Calculations on interstitial O in monoclinic HfO2 (P21/c) (charge 0, at a 3-fold site of O, C1 symmetry) with r2SCAN meta-GGA yield a bond length r(O–O) in the defect center of 1.483 Å and a net μ_spin of 0 μ_B.